Ag5Pd3 (Amm2) / PET-OMat-S (machine-learned potential) / G_H 36.64 GPa / Hill Young's modulus E_H 99.06 GPa / Poisson's ratio (Voigt–Reuss–Hill average) 0.352 / speed of sound (longitudinal, polycrystalline) 3.880 km s⁻¹ / S-wave velocity of the polycrystalline material 1.856 km s⁻¹ / Debye temperature from elastic constants 242.9 K
VW3S3Se5 (P3m1) / MACE-MPA-0 (machine-learned potential) (remark: doubtful: it includes the strain energy of another functional's geometry) / formation energy from the elements -0.65 eV per atom
niobium pentafluoride (P4/n), at 6 GPa / HSE06+BSE / exciton binding energy (lowest direct state) 2.935 eV / energy of the lowest optically active exciton 5.234 eV / 589 nm refractive index with excitonic contributions included 1.723
Zr4Rh4Sb3As (P-43m) / SevenNet-l3i5 (machine-learned potential) (remark: without LO-TO splitting) / ω_max(Γ) 213 cm-1
In2Al4As5Sb (P3m1) / PET-OMAD-S (machine-learned potential) / bulk elastic modulus 59 GPa
C12H4P2Se2 (P-1) / r2SCAN+D3(BJ) / V/N 14.4 Å^3/atom
CoCuAl4 (C2/m) / PBEsol+DMFT / calculated E_gap 0.00 eV
RuN3O3Br (P6_3mc) / PBEsol+DMFT / max. long-lived d moment (PM state) 0.000 Bohr magnetons / largest instantaneous d-shell moment m_inst 1.618 Bohr magnetons